DFT results

crystal  space group  method  electronic DOS at the Fermi energy [per eV per atom]
HoSb  Fm-3m, #225  r2SCAN+rVV10  0.11
Pt8In2Sb  P4/mmm  r2SCAN  0.48
SrPdAgGe2  I-4m2, #119  r2SCAN  0.43
Hf8C4N3  C2/m, #12  r2SCAN  0.21
ScRu2In  Fm-3m  r2SCAN  1.20
Zr3RhAu2Zn3  P-62m, #189  r2SCAN  0.55
BaPtAg  P-6m2  r2SCAN  0.32
Mo3Cr3C  Fd-3m, #227  r2SCAN  0.81
Y3BiS2  P-3m1  r2SCAN  0.35
Y2RuAl  P4/mmm, #123  r2SCAN  0.47
NbCo2Zn  Fm-3m, #225  r2SCAN  0.30
Hf2AgIn  P4/mmm  r2SCAN  0.70
YBiS  P4/nmm, #129  r2SCAN+rVV10  0.30
Ba8PdO2  C2/m, #12  r2SCAN+rVV10  0.61
MgRhZn2  P4/mmm, #123  r2SCAN  0.45
Y8IrIn3  P63mc  r2SCAN  0.090